Computed values

Q: What does LDA give for the (10-10) surface of Zr3Ti3SiAs2 [P-62m] (6.0 Å film) (remark: doubtful: it includes the strain energy of another functional's geometry)?
A: The surface energy is 2.18 J/m².

Task: estimate the PBEsol result for the (100) surface of Fe2Ni5 [C2/m] (15.0 Å film).
Answer: surface energy 2.64 J/m²

Task: estimate the r2SCAN result for the (001) surface of monoclinic NiCo2Se4 [C2/m] (10.5 Å film).
Answer: surface energy 1.28 J/m²

Q: What does LDA give for the (110) Ca2PdIn surface [P4/mmm, tetragonal] (slab thickness = 9.9 Å) (remark: doubtful: it includes the strain energy of another functional's geometry)?
A: The surface energy is 0.83 J/m².

Task: estimate the r2SCAN+SOC result for the (100) Cd2Hg2ZnS5 surface [I-4m2, tetragonal] (slab thickness = 6.1 Å) (remark: doubtful: it includes the strain energy of another functional's geometry).
Answer: surface energy 0.42 J/m²

Task: estimate the HSE12s result for the (11-20) HfZrBiSb surface [P-3m1, trigonal] (slab thickness = 6.2 Å) (remark: doubtful: it includes the strain energy of another functional's geometry).
Answer: surface energy 1.18 J/m²

Q: What does PBEsol give for the (010) Sn5Se4 surface [P2_1/c, monoclinic] (slab thickness = 11.4 Å)?
A: The surface energy is 0.38 J/m².

Task: estimate the PBEsol result for the (010) surface of Ba2SrWO6 [C2/m] (12.0 Å film).
Answer: surface energy 0.83 J/m²

Task: estimate the EAM (force field) result for the (0001) AgAl surface [P6_3/m, hexagonal] (slab thickness = 9.4 Å).
Answer: surface energy 0.87 J/m²

Task: estimate the PBEsol result for the (10-11) La2AuAl6Ge4 surface [R-3m, rhombohedral] (slab thickness = 3.7 Å).
Answer: surface energy 1.09 J/m²

Q: What does r2SCAN give for the (11-20) ordered CdS0.8Se0.2 surface [R-3m, rhombohedral] (slab thickness = 7.7 Å)?
A: The surface energy is 0.66 J/m².

Q: What does PBEsol give for the (110) surface of Cr2Co [I4/mmm] (8.5 Å film)?
A: The surface energy is 3.66 J/m².

Q: What does r2SCAN give for the (001) surface of Au2Ag3 [Immm] (14.3 Å film)?
A: The surface energy is 1.02 J/m².

Task: estimate the PBEsol result for the (0001) V2WMo2 surface [R-3m, rhombohedral] (slab thickness = 8.9 Å).
Answer: surface energy 3.40 J/m²

Task: estimate the PBEsol result for the (101) VMo2B2 surface [P4/mbm, tetragonal] (slab thickness = 8.2 Å).
Answer: surface energy 3.85 J/m²

Q: What does PBEsol give for the (010) ordered W0.75Mo0.25N surface [Pmn2_1, orthorhombic] (slab thickness = 11.4 Å)?
A: The surface energy is 2.01 J/m².